With r²SCAN-L, we obtain for As2SbSn4 (I-42m) (remark: doubtful: it includes the strain energy of another functional's geometry) a formation energy per atom of 0.00 eV per atom.